Simulation summary

Crystal & System & Method & Remark & Initial-state contribution to the As 3d core-level shift relative to the perfect crystal [eV] \\
\hline
zincblende AsGa & substitutional bismuth on the gallium site, charge +2, atom: As with 3 Ga at 2.48 Å and 1 Bi at 2.70 Å, 2.7 Å from the defect & r²SCAN ΔSCF & such values missed their lab check; one k-point can split like atoms by about 0.3 eV & 1.06 \\